Simulation summary

We ran BLYP on TiCo2Ni3Al4 [P4mm] and found that its formation energy is -0.5 eV/atom.
When L-Mg2NF is calculated with MS-B86bl, the calculated band gap is 2.6 eV.